DFT results

MoFe3Ir12 [No. 123], substitutional Ni on the Ir site (site 4 of 5), 8.33% Ni doping by HSE06 (remark: not the ground state) -> density of states within about 0.4 eV of the Fermi energy 0.500 states/eV per atom, spin polarization near the Fermi level 19.56 %, net spin magnetic moment per cell 13.49 Bohr magnetons, largest on-site spin moment 3.690 Bohr magnetons
Ti4ZnAl11 [No. 99], substitutional Ga on the Al site (site 6 of 7), 2.27% Ga doping by r2SCAN+SOC -> density of states within about 0.4 eV of the Fermi energy 0.332 states/eV per atom
WNi6Ga [No. 123] by r2SCAN -> density of states within about 0.4 eV of the Fermi energy 0.708 states/eV per atom
Pt5TlAs [P4/mmm], neutral Tl vacancy, 28-atom cell by mTASK -> density of states within about 0.4 eV of the Fermi energy 0.432 states/eV per atom
WMo5Co7 [No. 160], substitutional Hf on the W site, substituted fraction x = 1/4 by PBEsol -> density of states within about 0.4 eV of the Fermi energy 1.170 states/eV per atom, spin polarization near the Fermi level -3.62 %, net spin magnetic moment per cell 5.156 Bohr magnetons, largest on-site spin moment 0.830 Bohr magnetons
indium bismuthide (InBi) [No. 129], substitutional As on the In site, substituted fraction x = 1/16 by HSEsol -> density of states within about 0.4 eV of the Fermi energy 0.301 states/eV per atom
Cu2GaAl3 [P-4m2] by r2SCAN -> density of states within about 0.4 eV of the Fermi energy 0.266 states/eV per atom
Y4AsSe3 [No. 65] by HSE06 -> density of states within about 0.4 eV of the Fermi energy 0.353 states/eV per atom
ScGe3 [Cmcm], neutral Ge-on-Sc antisite, 32-atom cell by PBEsol -> density of states within about 0.4 eV of the Fermi energy 0.367 states/eV per atom
BaLaBi [I4/mmm], neutral La vacancy, 30-atom cell by r2SCAN+SOC -> density of states within about 0.4 eV of the Fermi energy 0.978 states/eV per atom
Cu3Sn [No. 194], substitutional Au on the Sn site, 25% Au doping by MS-B86bl -> density of states within about 0.4 eV of the Fermi energy 0.290 states/eV per atom
BaCa3Ir [No. 166] by optPBE-vdW -> density of states within about 0.4 eV of the Fermi energy 0.789 states/eV per atom